Calculated properties

| formula | case | method | remark | Arrhenius activation energy of molecular desorption (400 °C) [eV] | log10 of the prefactor of molecular desorption in s⁻¹ (400 °C) | log10 of the rate constant of molecular desorption in s⁻¹ (250 °C) | log10 of the rate constant of molecular desorption in s⁻¹ (400 °C) | log10 of the rate constant of molecular desorption in s⁻¹ (550 °C) |
|---|---|---|---|---|---|---|---|---|
| amorphous SiO2 with 4.1 OH per nm² | MoO2Cl2 adsorbed on a full inhibitor layer of butyltrihydroxysilane (bound by Si(nBu)(OH)3 + H* → SiC4H11O2* + H2O; 2.8 per nm²), less one molecule per cell,, 1.45 nm² cell | transition-state theory on r2SCAN+rVV10 | not checked against measurements; one patch of a glass that a learned potential made; the slab has a lower form; with estimated vibrations | 1.07 | 18.5 | 8.2 | 10.5 | 11.9 |